Calculated properties

We ran r²SCAN+U on BaV$_{13}$O$_{18}$ (P1) and found that its magnetic moment is 0.09 μB per atom. We ran r2SCAN on Cu$_{2}$NiMn$_{3}$O$_{8}$ (R-3m) and found that its magnetic moment is 0.50 μB per atom. In the lab, CuNi0.5Mn1.5O4 (alloy, spinel) shows a saturation moment per atom of 0.45 μB (4.2 K). When CuB2S4O16 (P-1) is calculated with r2SCAN, the magnetic moment is 0.04 μB per atom. We ran r²SCAN+rVV10 on Gd$_{2}$PbAt$_{2}$ (P-3m1) and found that its magnetic moment is 0.00 μB per atom. We ran r²SCAN+U+rVV10 on KMoCl5 (C2/c) and found that its magnetic moment is 0.00 μB per atom. We ran r²SCAN+U on Ca$_{2}$MnSbO$_{6}$ (P2$_{1}$/m) and found that its magnetic moment is 0.00 μB per atom. When Fe$_{2}$Ga$_{2}$S$_{5}$ (P6$_{3}$/mmc) is calculated with r²SCAN+rVV10, the magnetic moment is 0.00 μB per atom. We ran r2SCAN on CoV$_{2}$Se$_{4}$ (C2/m) and found that its magnetic moment is 0.00 μB per atom. When spinel Cu2GeO4 (I41/amd) is calculated with r2SCAN, the magnetic moment is 0.00 μB per atom. When yttrium chromite (Pnma) is calculated with r²SCAN+U, the magnetic moment is 0.00 μB per atom. We ran r²SCAN+U on Ruddlesden–Popper Sr3V2O7 (I4/mmm) and found that its magnetic moment is 0.00 μB per atom. We ran r²SCAN+rVV10 on CaYNi$_{2}$ (R3m) and found that its magnetic moment is 0.14 μB per atom. When Cu2CoSiS4 (I-42m) is calculated with r2SCAN, the magnetic moment is 0.00 μB per atom. We ran r²SCAN+U+rVV10 on ordered MnBr$_{0.5}$Cl$_{1.5}$ (C2/m) and found that its magnetic moment is 0.00 μB per atom. We ran r2SCAN on AgRhF$_{6}$ (P-1) and found that its magnetic moment is 0.25 μB per atom. We ran r²SCAN+U+rVV10 on Mg$_{3}$MnCl$_{8}$ (R-3m) and found that its magnetic moment is 0.00 μB per atom. When Mn$_{4}$Si$_{7}$ (P-4c2) is calculated with r2SCAN, the magnetic moment is 0.00 μB per atom. We ran r²SCAN+rVV10 on In$_{2}$NpF$_{4}$ (P-1) and found that its magnetic moment is 0.00 μB per atom. When Mo4O11 (Pnma) is calculated with r2SCAN, the magnetic moment is 0.00 μB per atom. When Ce2NiSiI2 (P3m1) is calculated with r²SCAN+rVV10, the magnetic moment is 0.33 μB per atom. We ran r²SCAN+U+rVV10 on alpha-vanadium(IV) oxide sulfate and found that its magnetic moment is 0.14 μB per atom. When Cu$_{2}$NbSe$_{4}$ (P-42m) is calculated with r²SCAN+rVV10, the magnetic moment is 0.09 μB per atom. We ran r2SCAN on V$_{4}$CP$_{2}$ (P-62m) and found that its magnetic moment is 0.03 μB per atom. We ran r2SCAN on Ba$_{2}$YCu$_{2}$CoO$_{7}$ (Pmmm) and found that its magnetic moment is 0.00 μB per atom. We ran r2SCAN on HfCrP (Pnma) and found that its magnetic moment is 0.00 μB per atom. When PtV$_{2}$Se$_{6}$ (C2/m) is calculated with r²SCAN+rVV10, the magnetic moment is 0.00 μB per atom. When Ruddlesden-Popper Sr$_{3}$Mn$_{2}$O$_{7}$ is calculated with r²SCAN+U, the magnetic moment is 0.00 μB per atom. When MgRhF$_{6}$ (C2/m) is calculated with r²SCAN+rVV10, the magnetic moment is 0.12 μB per atom. We ran r2SCAN on Ruddlesden–Popper La$_{4}$Co$_{3}$O$_{10}$ (P2$_{1}$/c) and found that its magnetic moment is 0.29 μB per atom. We ran r2SCAN on TiAu$_{2}$ (I4/mmm) and found that its magnetic moment is 0.00 μB per atom. We ran r2SCAN on C15 PuNi$_{2}$ and found that its magnetic moment is 0.00 μB per atom. We ran r²SCAN+rVV10 on CrNbS5 (P21/m) and found that its magnetic moment is 0.38 μB per atom.